Calculated properties

formula & space group & system & theory & remark & result \\
\hline
S$_{5}$SeSn$_{3}$ & #156 & +1.5% biaxial strain in the (0001) plane, other dimensions held & PET-MAD-S 1.6+D3(BJ) (machine-learned potential) & - & energy relative to the unstrained cell 5.417 meV/atom; mean in-plane stress, positive in tension 2.395 GPa \\
CdZn7Se2Te6 & Pmm2 & +0.8% biaxial strain in the (010) plane & MACE-MPA-0 (machine-learned potential) & - & energy relative to the unstrained cell 0.974 meV/atom; mean in-plane stress, positive in tension 0.667 GPa \\
Mg$_{4}$O$_{5}$Zn & #71 & -3% biaxial strain in the (010) plane, other dimensions held & rigid-ion Morse (force field) & - & energy relative to the unstrained cell 24.78 meV/atom; mean in-plane stress, positive in tension -15.45 GPa \\
AlAuS$_{2}$ & #166 & +2% biaxial strain in the (0001) plane & r²SCAN & - & energy relative to the unstrained cell 6.547 meV/atom; mean in-plane stress, positive in tension 2.686 GPa \\
PtS$_{6}$SnTi & #146 & +2.4% biaxial strain in the (0001) plane, other dimensions held & rVV10 & doubtful: the cells may differ in a second way, such as a distortion that only some of them made, so their differences needn't come from the stated change & energy relative to the unstrained cell 10.91 meV/atom \\
Mg$_{2}$N$_{3}$P & #36 & +0.5% uniaxial strain along [001] & BLYP & - & energy relative to the unstrained cell 0.109 meV/atom; uniaxial stress, positive in tension 0.742 GPa \\
CdLiNaO$_{2}$ & #156 & +3% biaxial strain in the (11-20) plane & r²SCAN & - & energy relative to the unstrained cell 8.413 meV/atom; mean in-plane stress, positive in tension 3.517 GPa \\
InN$_{2}$Sc & #59 & -3% uniaxial strain along [001] & r²SCAN & - & energy relative to the unstrained cell 11.51 meV/atom; uniaxial stress, positive in tension -10.18 GPa \\
hcp Fe & - & +1.5% biaxial strain in the (11-20) plane, other dimensions held & PET-OMat-S (machine-learned potential) & - & energy relative to the unstrained cell 5.671 meV/atom; mean in-plane stress, positive in tension 5.251 GPa \\
V2MoO8 & Cmm2 & +2% uniaxial strain along [001] & GGA-PBEsol & - & energy relative to the unstrained cell 0.578 meV/atom; uniaxial stress, positive in tension 0.655 GPa \\
RhTeY & #216 & -2.4% biaxial strain in the (111) plane, other dimensions held & PET-MAD-S 1.6 (machine-learned potential) & - & energy relative to the unstrained cell 20.73 meV/atom; mean in-plane stress, positive in tension -6.483 GPa \\
Cd$_{5}$S$_{2}$Se$_{3}$ & #160 & -0.5% biaxial strain in the (0001) plane & vdW-DF2 & - & energy relative to the unstrained cell 0.458 meV/atom; mean in-plane stress, positive in tension -0.354 GPa \\
MgZn2O3 & I-4m2 & -1% biaxial strain in the (001) plane & GGA-PBEsol & - & energy relative to the unstrained cell 0.902 meV/atom; mean in-plane stress, positive in tension -1.010 GPa \\
ScZrRuPt & F-43m & +2% biaxial strain in the (001) plane & BLYP & doubtful & energy relative to the unstrained cell 1.531 meV/atom \\
Ca$_{2}$S$_{3}$Y & #164 & +3% uniaxial strain along [0001], other dimensions held & PET-OMat-S (machine-learned potential) & - & energy relative to the unstrained cell 6.940 meV/atom; uniaxial stress, positive in tension 3.215 GPa \\
Ga2BP3 & P3m1 & -2.25% biaxial strain in the (0001) plane & GGA-PBEsol & - & energy relative to the unstrained cell 12.46 meV/atom; mean in-plane stress, positive in tension -5.312 GPa \\
Ga$_{6}$InP$_{7}$ & #160 & +2% biaxial strain in the (0001) plane, other dimensions held & GGA-PBEsol & - & energy relative to the unstrained cell 9.957 meV/atom; mean in-plane stress, positive in tension 3.658 GPa \\
Al$_{2}$BaO$_{4}$ & #40 & +2% biaxial strain in the (001) plane, other dimensions held & MACE-MPA-0 (machine-learned potential) & - & energy relative to the unstrained cell 7.908 meV/atom; mean in-plane stress, positive in tension 3.890 GPa \\
MoPd$_{4}$ & #166 & +0.75% biaxial strain in the (0001) plane & SevenNet-0 (machine-learned potential) & - & energy relative to the unstrained cell 1.610 meV/atom; mean in-plane stress, positive in tension 2.190 GPa \\
Ca4AsSeSCl & I-4m2 & +0.5% uniaxial strain along [100] & GGA-PBEsol & - & energy relative to the unstrained cell 0.210 meV/atom; uniaxial stress, positive in tension 0.547 GPa \\
BeS$_{5}$Zn$_{4}$ & #119 & -1.2% biaxial strain in the (001) plane & GGA-PBEsol & - & energy relative to the unstrained cell 1.742 meV/atom; mean in-plane stress, positive in tension -1.298 GPa \\
GeSi$_{6}$Sn$_{3}$ & #160 & +1.12% shear strain between [0001] and [11-20] & r²SCAN & - & energy relative to the unstrained cell 0.416 meV/atom; shear stress 0.487 GPa \\
Ba$_{2}$BiNbO$_{6}$ & #148 & -2% biaxial strain in the (0001) plane & MS1 & - & energy relative to the unstrained cell 9.199 meV/atom; mean in-plane stress, positive in tension -4.411 GPa \\
rock salt AlN & - & -3.6% biaxial strain in the (001) plane, other dimensions held & mBEEF & - & energy relative to the unstrained cell 50.98 meV/atom; mean in-plane stress, positive in tension -29.89 GPa \\
Cl$_{4}$GaSeTa & #5 & -1% uniaxial strain along [100] & rVV10 & - & energy relative to the unstrained cell 0.178 meV/atom; uniaxial stress, positive in tension -0.210 GPa \\
SSc$_{2}$Se$_{2}$ & #71 & +3% biaxial strain in the (001) plane, other dimensions held & GGA-PBEsol & - & energy relative to the unstrained cell 19.54 meV/atom; mean in-plane stress, positive in tension 4.554 GPa \\
GaO & #44 & +0.5% uniaxial strain along [010] & GGA-PBEsol & - & energy relative to the unstrained cell 0.110 meV/atom; uniaxial stress, positive in tension 0.440 GPa \\
orthorhombic tridymite (O$_{2}$Si) & #20 & +1% biaxial strain in the (001) plane & Tersoff (force field) & - & energy relative to the unstrained cell 1.392 meV/atom; mean in-plane stress, positive in tension 1.403 GPa \\
NbSnZr & #139 & +3% biaxial strain in the (110) plane, other dimensions held & MACE-MPA-0 (machine-learned potential) & - & energy relative to the unstrained cell 39.33 meV/atom; mean in-plane stress, positive in tension 8.991 GPa \\
F$_{4}$LuS$_{4}$Sc$_{3}$ & #107 & +1.5% biaxial strain in the (110) plane & r2SCAN+SOC & - & energy relative to the unstrained cell 3.677 meV/atom; mean in-plane stress, positive in tension 2.665 GPa \\
C54 Al$_{2}$Ru & - & +1.5% uniaxial strain along [010], other dimensions held & LDA & - & energy relative to the unstrained cell 3.131 meV/atom; uniaxial stress, positive in tension 4.885 GPa \\
As$_{6}$In$_{7}$P & #160 & +2% uniaxial strain along [11-20] & GGA-PBEsol & - & energy relative to the unstrained cell 2.462 meV/atom; uniaxial stress, positive in tension 1.419 GPa \\